{"compound": "H-covered Si(001)-2×1", "system": "reaction GeH2(g) + H* → GeH3* (insertion in a surface bond) at a surface Ge atom next to Ge, 2.36 nm² cell", "method": "HSE06-D3(BJ)//r2SCAN+rVV10", "remark": "not checked against measurements", "activation barrier (from the adsorbed state) [eV]": 0.19, "transition-state energy (relative to the separated reactants) [eV]": -0.95, "reverse barrier (from an intermediate) [eV]": 1.49, "overall barrier (largest rise from any state to a later one) [eV]": 0.19}
{"compound": "bare Mo(110)", "system": "reaction MoCl5 → MoCl4* + Cl* at a full inhibitor layer of benzenethiol (bound by PhSH → C6H5* + S* + ½ H2; 2.0 per nm²), 1.54 nm² cell, gas at 10 Pa", "method": "transition-state theory on r2SCAN+rVV10", "remark": "not checked against measurements; an upper limit; other bonds change too; the inhibitors move aside, over an unknown barrier; with estimated vibrations", "log10 of the net rate per site in s⁻¹, ignoring competing reactions (250 °C)": 4.1, "log10 of the net rate per site in s⁻¹, ignoring competing reactions (400 °C)": 4.1, "log10 of the net rate per site in s⁻¹, ignoring competing reactions (550 °C)": 4.0}
{"compound": "the gas-phase dissociative electron attachment e⁻ + SiH3(dmp) → SiH2(dmp)⁻ + H", "system": "dmp: 3-dimethylaminopropyl", "method": "PBE0-D3(BJ)//ωB97X-D3(BJ)", "remark": "not checked against measurements", "thermochemical threshold energy at 0 K [eV]": 2.60}
{"compound": "a-TiO2", "system": "reaction Ti-O + HF → Ti-F + H-O of one molecule with one Ti-O bond, one bond selected for low E_product, r = 1.79 Å, θ(Ti–O–Ti) = 138°, nearest neighbors of attacked Ti: 5 O, of leaving O: 2 Ti", "method": "rev-vdW-DF2 on r2SCAN+rVV10 geometries", "remark": "barely checked against measurements; a learned potential made the glass; other bonds change too; probably about 0.2 eV too low, to judge by coupled cluster on molecules; the search is unsure in glasses with a metal; the attacked bond doesn't fully break", "transition-state energy (relative to the free gas and the empty glass) [eV]": 0.40, "activation barrier (from the molecule's lowest state beside the bond) [eV]": 0.61}
{"compound": "Ta2N", "space_group": "P-31m", "system": "H migration by the interstitial mechanism, at the highest saddle for diffusion in three dimensions, H next to 4 Ta and 3 N", "method": "r²SCAN", "vibrational energy ħω of H in the fixed host (lower of two modes across the path) [meV]": 205, "vibrational energy ħω of H in the fixed host (higher of two modes across the path) [meV]": 251}
{"compound": "SiO2", "space_group": "P3_121, No. 152", "system": "α-quartz structure, uniaxial tension along [10-1-1], all other stress components relaxed", "method": "r²SCAN", "remark": "the indices depend on the axes' setting, which may be turned 180° about c from the usual one", "transverse strain (perpendicular to the load and to [-12-10], at 1% tensile strain) [%]": 0.1, "transverse strain (perpendicular to the load and to [-12-10], at 2.5% tensile strain) [%]": 0.2, "transverse strain (perpendicular to the load and to [-12-10], at 3.8% tensile strain) [%]": 0.1, "transverse strain (perpendicular to the load and to [-12-10], at 4.4% tensile strain) [%]": -0.1, "transverse strain (perpendicular to the load and to [-12-10], at 4.7% tensile strain) [%]": -0.2}
{"compound": "SiCl3F adspecies on the Si-terminated (011) surface of IrSi (cell axes b < a < c)", "method": "rev-vdW-DF2", "remark": "this method missed its lab check", "adsorption energy (negative if bound) [eV]": -0.42, "formation energy (against HF(g), SiH4(g), HCl(g) and H2(g)) [eV]": -4.06}
{"compound": "rutile TiO2 with 1 Gd for Ti and 1 Ta for Ti in 8 formula units", "system": "lowest arrangement found, stress-free, space group P1, the ideal rutile cell's axes a ≤ b, single domain at 0 K and fixed strain", "method": "r2SCAN+rVV10 with PBEsol's Born charges and ε∞", "remark": "this method missed its lab check; the cell is polar, so this may be a frozen ferroelectric's response; undoped rutile TiO2 comes out much too soft", "lowest principal static permittivity": 85.6, "middle principal static permittivity": 95.2, "highest principal static permittivity": 122}
{"compound": "reaction Ta((CH3)3CN)(N(CH3)2)N* → Ta((CH3)3CN)(N(CH3)2)* + N* on N-terminated ε-TaN(10-11)", "method": "RPBE//rev-vdW-DF2", "remark": "this method puts whole depositions too far uphill", "reaction energy (each species adsorbed separately) [eV]": 0.57}
{"compound": "zinc blende BP", "space_group": "F-43m, No. 216", "system": "Ta on the B site, charge q = 0, 2S = 2, n_def = 1×10²⁰ cm⁻³", "method": "r2SCAN + T-matrix and Boltzmann transport", "remark": "this method missed its lab check; leaves out scattering by the defect's spin or reorientation", "lattice thermal conductivity at 200 K [W/(m K)]": 136, "lattice thermal conductivity at 400 K [W/(m K)]": 87.3, "lattice thermal conductivity at 600 K [W/(m K)]": 69.0}
{"compound": "diamond cubic Si", "space_group": "Fd-3m", "system": "N on Si's site next to a vacancy of Si, in its lowest form at each charge", "method": "r²SCAN", "lowest principal value of the elastic dipole (positive if it expands the crystal) (charge 0) [eV]": -35.9, "middle principal value of the elastic dipole (positive if it expands the crystal) (charge 0) [eV]": -20.6, "highest principal value of the elastic dipole (positive if it expands the crystal) (charge 0) [eV]": -2.8}
{"compound": "a-GaZnO (Ga:Zn = 5:1)", "system": "O atom (bonded to 2 Ga and 1 Zn; 3.76 Å from the defect) at an O vacancy (charge +2; the missing O was bonded to 2 Ga and 2 Zn; nearest metals Ga at 2.2 Å, Ga at 2.4 Å, Zn at 2.5 Å, Zn at 2.7 Å and Ga at 3.0 Å)", "method": "r²SCAN", "remark": "such values missed their lab check; a learned potential made the glass; includes a lasting rearrangement of the glass", "quadrupole coupling C_Q of ¹⁷O [MHz]": 5.34, "field-gradient asymmetry η": 0.27}
{"compound": "aqueous equilibrium [CdCl3(H2O)3]⁻ + Cl⁻ ⇌ [CdCl4]²⁻ + 3 H2O", "method": "ωB97M-V/SMD//B3LYP-D4 with 12 explicit outer waters plus a DLPNO-CCSD(T) correction found without them", "remark": "the same calculation in ωB97M-V/SMD missed its lab check; the method's mean absolute error on like measurements is 2.3 log units", "log10 of the binding constant at 25 °C": 0.6}
{"compound": "gaseous SeCl3⁺", "system": "cation of: selenium trichloride", "method": "ωB97M-V//ωB97X-D3(BJ)", "ground-state spin multiplicity": 1}
{"compound": "amorphous Al2O3 with 7.2 OH per nm²", "system": "reaction MoCl5 → MoCl4* + Cl* at a full inhibitor layer of pyrrole (bound by pyrrole + OH* → C4H4N* + H2O; 2.7 per nm²), 1.11 nm² cell", "method": "rev-vdW-DF2//r2SCAN+rVV10", "remark": "not checked against measurements; one patch of a glass that a learned potential made; the slab has a lower form", "transition-state energy (relative to the separated reactants) [eV]": -0.25, "activation barrier (from the adsorbed state) [eV]": 0.99, "shift of the transition-state energy by the inhibitor (inhibited less uninhibited surface, each at its best site) [eV]": 1.16, "reaction energy (from the separated reactants to the adsorbed products) [eV]": -0.59}
{"compound": "a-InZnO (In:Zn = 1:3)", "system": "Zn atom (bonded to 4 O; 3.19 Å from the defect) at interstitial H (charge +1; as a hydroxyl; nearest metals Zn at 2.3 Å, In at 2.7 Å, Zn at 2.7 Å, Zn at 2.8 Å and In at 2.8 Å)", "method": "r²SCAN", "remark": "such values missed their lab check; a learned potential made the glass", "quadrupole coupling C_Q of ⁶⁷Zn [MHz]": 35.2, "field-gradient asymmetry η": 0.58}
{"compound": "gaseous [TaEt5]2", "method": "PBE0-D3(BJ)", "shortest Ta-C distance (centre to ligand) [Å]": 2.159, "longest Ta-C distance (centre to ligand) [Å]": 2.187, "intrinsic atomic orbital charge on the central Ta [e]": 1.48, "Bader charge on the central Ta [e]": 2.30, "distance between the two central atoms [Å]": 5.607}
{"compound": "AlN", "system": "pair made of an Al monovacancy and O on the N site, minimum-energy configuration at every charge state", "method": "HSE06", "remark": "the spin is unsure; not checked against measurements", "relaxation volume (charge 0) [Å³]": 2.3, "slope of the formation energy with tensile biaxial strain in the (001) plane (charge 0) [meV/%]": -65, "slope of the formation energy with tensile strain under uniaxial stress along [100] (charge 0, minimum over orientations) [meV/%]": -37, "slope of the formation energy with tensile strain under uniaxial stress along [100] (charge 0, maximum over orientations) [meV/%]": 5}
{"compound": "gas-phase DEA reaction FeCl(CO)2 + e⁻ → Fe(CO)2⁻ + Cl", "method": "PBE0-D3(BJ)//ωB97X-D3(BJ)", "remark": "not checked against measurements; a ground state's spin is unsure", "thermochemical threshold energy at 0 K [eV]": 3.20}
{"compound": "gas-phase reaction Si(CH3)3(OCH(CH2N(CH3)2)(CH3)) → Si(CH3)3(OCH(CH2NCH3)(CH3)) + CH3", "method": "a collision-limit estimate on r2SCAN-D4//PBE0-D3(BJ) with Lindemann falloff", "remark": "not checked against measurements", "log10 of an upper bound on the rate constant in s⁻¹ (300 °C, in 100 Pa of N2)": -6.1}
{"compound": "an O vacancy near the interface of amorphous Al2O3 on amorphous InGaZnO4", "system": "5.1 Å into the amorphous Al2O3 from interface 1, at a site bonded to 4 Al, Fermi level at the VBM of amorphous InGaZnO4, against O2 molecules", "method": "HSE06", "remark": "one site in one model; a nearby site is lower; a lower state of another sort isn't counted; a lower structure may be missing; not checked against measurements", "formation energy (charge +2) [eV]": -0.43}
{"compound": "h-BN on monolayer WSe2", "system": "N atom (bonded to 3 B at 1.44 Å; 1.8 Å into the h-BN from the interface) in a stack", "method": "HSE06 on HSE06+D3(BJ) geometries", "remark": "one small model of the interface", "intrinsic-atomic-orbital (IAO) charge of N (ground state) [e]": -0.46}
{"compound": "hydroxylated monoclinic ZrO2(-111), with 4.5 bridging OH per nm²", "system": "(ethylcyclopentadienyl)(pyrrolyl)ruthenium adsorbed, 1.33 nm² cell", "method": "transition-state theory on HSE06-D3(BJ)//r2SCAN+rVV10", "remark": "not checked against measurements", "Arrhenius activation energy of molecular desorption (250 °C) [eV]": 1.74, "log10 of the rate constant of molecular desorption in s⁻¹ (150 °C)": -2.1, "log10 of the rate constant of molecular desorption in s⁻¹ (250 °C)": 1.9, "log10 of the rate constant of molecular desorption in s⁻¹ (350 °C)": 4.6, "log10 of the rate constant of molecular desorption in s⁻¹ (450 °C)": 6.5}
{"compound": "amorphous Si3N4 with 4.3 NH2 and 4.3 NH per nm²", "system": "reaction [C2F3O2]* + MoCl5 → Cl* + [C2F3O2]MoCl4 at a full inhibitor layer of CF3COOH (bound by CF3COOH + NH2* → C2O2F3* + NH3; 3.4 per nm²), less one molecule per cell,, 1.16 nm² cell, gas at 10 Pa", "method": "transition-state theory on optB88-vdW//r2SCAN+rVV10", "remark": "not checked against measurements; its edge-sharing tetrahedra may be unusually reactive; one patch of a glass that a learned potential made; the slab has a lower form; with estimated vibrations", "log10 of the rate constant of the reaction from the adsorbed state in s⁻¹ (400 °C)": -5.0}